| formula | symmetry | case | theory | remark | ΔHf [eV atom⁻¹] | measured |
|---|---|---|---|---|---|---|
| Ga5P2AsSb2 | I-4m2 | - | PET-OMat-S (machine-learned potential) | - | -0.24 | - |
| potassium indium bismuth bromide (K2InBiBr6) | R3 | - | TM | - | -1.29 | - |
| HfZrCo4 | F-43m | - | optB86b-vdW | doubtful: it includes the strain energy of another functional's geometry | -0.39 | - |
| hafnium titanium platinum antimonide (HfTi2Pt4Sb4) | Ama2 | - | AM05 | doubtful: it includes the strain energy of another functional's geometry | -0.69 | - |
| GaAl4P4As | R3m | - | HSE06 | doubtful: it includes the strain energy of another functional's geometry | -0.66 | - |
| ordered BiSe0.2S0.8 | Immm | - | LDA | doubtful: it includes the strain energy of another functional's geometry | -0.22 | - |
| cesium tin lead bromide (Cs4SnPb3Br12) | I4/m | - | r2SCAN | - | -1.57 | - |
| BaSrP2O6 | Cm | - | MACE-MPA-0 (machine-learned potential) | - | -2.53 | - |
| scandium hafnium nitride (Sc2Hf3N4) | P-3m1 | - | PBEsol | - | -1.83 | - |
| ordered ScSi0.25Ge0.75 | P-1 | P-1 site ordering, fraction of unlike pairs = 25% | PBEsol | - | -0.90 | - |
| Ta2AgCo3Ni2 | Cmmm | - | r2SCAN | - | 0.01 | - |
| C4Br4S3 | P-1 | - | HSE06+D3(BJ) | - | 0.07 | - |
| Cu6InSn | P-6m2 | - | LAK | doubtful: it includes the strain energy of another functional's geometry | 0.06 | - |
| intermetallic Ag3Cu3Ga2 | Pmmm | - | PBEsol | - | 0.00 | - |
| intermetallic AlTa3 | Immm | - | MACE-MPA-0 (machine-learned potential) | - | -0.10 | AlTa3 (phase not stated): formation enthalpy -37.2 kJ/mol (298 K, Knudsen effusion mass spectrometry) |
| hafnium indium nitride (Hf2InN) | P6_3/mmc | - | LDA | doubtful: it includes the strain energy of another functional's geometry | -1.39 | - |
| scandium titanium lead nitride (ScTiPbN) | P-6m2 | - | PBEsol | - | -1.17 | - |
| intermetallic ZrTa2Fe3 | P4/mmm | ferromagnetic | WC | doubtful: it includes the strain energy of another functional's geometry | -0.20 | - |
| Pb2Cd2S3Se | Pmm2 | - | r2SCAN | - | -0.57 | - |
| barium lanthanum nitride (BaLaN) | P4/nmm | - | PBEsol | - | -0.82 | - |
| WTaMoNi5 | Cm | - | vdW-DF-C09 | doubtful: it includes the strain energy of another functional's geometry | -0.05 | - |
| C5H8NO3PSe | P2_1/c | - | rVV10 | - | -0.56 | - |
| hafnium tantalum nitride (Hf3Ta5N8) | Amm2 | - | PBEsol | - | -1.45 | - |
| rubidium mercury selenide (Rb2HgSe2) | C2/m | - | PBEsol | - | -0.81 | - |